PBE0-1/3 gives CaSbS$_{3}$ in R-3 a computed min. direct gap of 3.882 eV.
HSE06+D3 gives SO$_{2}$ in Aea2 (under an applied pressure of 0.5 GPa) a computed min. direct gap of 5.125 eV and a hole effective mass (harmonic mean over directions) of 1.871 m_e.